Task: estimate the mBEEF result for Pd_Ag× in Ga2AgPd2Sc (space group P-3m1, trigonal) (36 atoms per supercell).
Answer: near-Fermi-level density of states (DOS, window half-width ≈ 0.4 eV) 0.408 states/eV per atom

Q: What does r2SCAN+SOC give for Pt_Co (site 2 of 2) in Al4CuNiCo2 (space group Pmm2, orthorhombic) (1 of 8 replaced)?
A: The near-Fermi-level density of states (DOS, window half-width ≈ 0.4 eV) is 0.380 states/eV per atom.

Task: estimate the r2SCAN-L result for Zn2AgCuHf2Mg2 (space group P-4m2, tetragonal) (remark: doubtful).
Answer: near-Fermi-level density of states (DOS, window half-width ≈ 0.4 eV) 0.371 states/eV per atom

Q: What does HSE12 give for As_Bi× in Sc4AsSb2Bi (space group P2/m, monoclinic) (32 atoms per supercell)?
A: The near-Fermi-level density of states (DOS, window half-width ≈ 0.4 eV) is 0.101 states/eV per atom.

Task: estimate the AM05 result for Hf2CSe MAX phase.
Answer: near-Fermi-level density of states (DOS, window half-width ≈ 0.4 eV) 0.213 states/eV per atom

Q: What does rMS-RPBEl give for Sc6As3Sb2Bi (space group C2/m, monoclinic)?
A: The near-Fermi-level density of states (DOS, window half-width ≈ 0.4 eV) is 0.200 states/eV per atom.

Task: estimate the r2SCAN result for AgNi2Pd3V6 (space group C2/m, monoclinic).
Answer: near-Fermi-level density of states (DOS, window half-width ≈ 0.4 eV) 0.939 states/eV per atom, Hill shear modulus 85.09 GPa, VRH-averaged elastic modulus E 224.4 GPa, mixing energy relative to V2PdAg and V2PdNi in the P4/mmm structure 15.09 meV/atom, ν (Hill average) 0.319 and polycrystalline longitudinal elastic wave velocity vl 6.014 km s⁻¹

Q: What does HSE06 give for Bi_Sc× in BiWSc2O8 (space group Cmmm, orthorhombic) (24 atoms per supercell)?
A: The near-Fermi-level density of states (DOS, window half-width ≈ 0.4 eV) is 0.005 states/eV per atom.

Q: What does PBEsol give for P substituting for C in Sr2IrAuC (space group P4/mmm) (1 in 6)?
A: The near-Fermi-level density of states (DOS, window half-width ≈ 0.4 eV) is 0.355 states/eV per atom.

Q: What does HSE06 give for TiV2Ir (space group F-43m)?
A: The near-Fermi-level density of states (DOS, window half-width ≈ 0.4 eV) is 0.682 states/eV per atom.

Q: What does PBEsol give for a neutral Al vacancy (10-fold site) in SrPd4Al8 (space group C2/m) (26-atom cell)?
A: The near-Fermi-level density of states (DOS, window half-width ≈ 0.4 eV) is 0.371 states/eV per atom.

Task: estimate the PBEsol result for AlYLa6 (space group P4/mmm, tetragonal).
Answer: near-Fermi-level density of states (DOS, window half-width ≈ 0.4 eV) 1.285 states/eV per atom

Task: estimate the HSE06 result for Ga_Si (next to 1 Si, 5 Ti and 3 Zr) in Ti3Zr2Si4 (space group P21/c, monoclinic) (1 of 16 replaced).
Answer: near-Fermi-level density of states (DOS, window half-width ≈ 0.4 eV) 0.478 states/eV per atom

Q: What does PBEsol give for v_In× in Sn3InTe4 (space group P4/mmm, tetragonal) (32 atoms per supercell)?
A: The near-Fermi-level density of states (DOS, window half-width ≈ 0.4 eV) is 0.283 states/eV per atom.

Q: What does mBEEF give for CrWO4 (space group Cmmm, orthorhombic) (remark: not the ground state)?
A: The near-Fermi-level density of states (DOS, window half-width ≈ 0.4 eV) is 0.192 states/eV per atom, the spin polarization near EF is 27.65 % and the maximum site-projected spin moment is 2.941 μB.

Task: estimate the PBEsol result for Bi_Ag in α′-InAg3 (space group Pm-3m, cubic) (1 of 24 replaced) (remark: doubtful).
Answer: near-Fermi-level density of states (DOS, window half-width ≈ 0.4 eV) 0.294 states/eV per atom